single Zr atom on freestanding 1T-PtSe2 monolayer with two Se vacancies at nearest sites on opposite faces | r2SCAN+rVV10 (remark: this method missed its lab check; may not be converged) | saddle-point energy for permeation relative to the free atom: -6.88 eV | transition-state energy of through-layer migration, bulk zirconium as reference: -0.92 eV | energy at the through-sheet saddle point with respect to an adatom on the defect-free sheet: -3.28 eV
one C atom on free-standing graphene with a divacancy whose 4 rim atoms are replaced by N and O in turn | RPBE-D3(0) on r2SCAN+rVV10 geometries (remark: r2SCAN+rVV10 missed the one such barrier measured; changing places with one of the sheet's atoms may be far easier; partly strain, at r2SCAN+rVV10's lattice constant) | saddle-point energy for passage through the sheet relative to the isolated atom: -1.77 eV | relative energy of the penetration transition state, pristine-sheet adatom reference: -0.63 eV
single Fe atom on unsupported graphene with a six-carbon hole (one ring) functionalized with H, one per rim atom on all 6 rim atoms | RPBE on r2SCAN+rVV10 geometries (remark: the same calculation in r2SCAN+rVV10 missed its lab check; the top is a crossing of two electronic states) | saddle-point energy for permeation relative to the free atom: 0.29 eV | energy at the through-sheet saddle point with respect to an adatom on the defect-free sheet: 0.27 eV
single Sc atom on freestanding 1T-PtSe2 monolayer with two Se vacancies at nearest sites on opposite faces | r2SCAN+rVV10 (remark: this method missed its lab check; may not be converged) | saddle-point energy for permeation relative to the free atom: -6.25 eV | transition-state energy of through-layer migration, bulk scandium as reference: -2.05 eV | energy at the through-sheet saddle point with respect to an adatom on the defect-free sheet: -1.79 eV
one hydrogen atom on free-standing monolayer hexagonal BN with a Stone–Wales defect, the relaxed defect's two sides differ, and one is called the upper | RPBE-D3(0) on r2SCAN+rVV10 geometries (remark: r2SCAN+rVV10 missed the one such barrier measured; the atom heals the defect; partly strain, at r2SCAN+rVV10's lattice constant) | saddle-point energy for passage through the sheet relative to the isolated atom: 0.40 eV | relative energy at the transition state for passing through the sheet (reference ½ H2): 2.68 eV | relative energy of the penetration transition state, pristine-sheet adatom reference: 0.45 eV
single Cd atom on suspended single-layer GaSe with one V_Se in the top face | r2SCAN+rVV10 (remark: this method missed its lab check) | saddle-point energy for permeation relative to the free atom: 1.26 eV | transition-state energy of through-layer migration, bulk cadmium as reference: 2.59 eV | energy at the through-sheet saddle point with respect to an adatom on the defect-free sheet: 1.43 eV
one Si atom on free-standing monolayer h-BN with a divacancy | r2SCAN+rVV10 (remark: r2SCAN+rVV10 missed the one such barrier measured) | saddle-point energy for passage through the sheet relative to the isolated atom: -8.61 eV | relative energy of the penetration transition state, pristine-sheet adatom reference: -7.86 eV
single Cl atom on freestanding 1L h-BN with one V_N defect, the relaxed defect's two sides differ, and one is called the upper | r2SCAN+rVV10 (remark: r2SCAN+rVV10 missed the one such barrier measured) | saddle-point energy for passage through the sheet relative to the isolated atom: 0.61 eV | relative energy at the transition state for passing through the sheet (reference ½ Cl2): 1.90 eV | relative energy of the penetration transition state, pristine-sheet adatom reference: 1.24 eV
one F atom on free-standing graphene with a four-atom hole (one C and its three neighbours) whose 6 rim atoms each carry one H | RPBE-D3(0) on r2SCAN+rVV10 geometries (remark: r2SCAN+rVV10 missed the one such barrier measured; partly strain, at r2SCAN+rVV10's lattice constant) | saddle-point energy for passage through the sheet relative to the isolated atom: -2.26 eV | relative energy at the transition state for passing through the sheet (reference ½ F2): -1.29 eV | relative energy of the penetration transition state, pristine-sheet adatom reference: -0.73 eV
one C atom on free-standing monolayer h-BN with a six-atom hole (one ring) | r2SCAN+rVV10 (remark: not checked against measurements; roughly relaxed, and needn't be a minimum or a saddle) | E − E_free atom with the atom fixed at the bottleneck of the widest channel: -1.61 eV
one Pb atom on free-standing graphene with a divacancy whose 4 rim atoms are replaced by O | rev-vdW-DF2 on r2SCAN+rVV10 geometries (remark: the same calculation in r2SCAN+rVV10 missed its lab check; the highest hop lies on one face, not in the crossing) | saddle-point energy for permeation relative to the free atom: 0.98 eV | energy at the through-sheet saddle point with respect to an adatom on the defect-free sheet: 1.45 eV
F/1H-WSe2 (one F atom, pristine free-standing monolayer) | rev-vdW-DF2 on r2SCAN+rVV10 geometries (remark: r2SCAN+rVV10 missed the one such barrier measured; partly strain, at r2SCAN+rVV10's lattice constant) | saddle-point energy for passage through the sheet relative to the isolated atom: 1.07 eV | relative energy at the transition state for passing through the sheet (reference ½ F2): 2.25 eV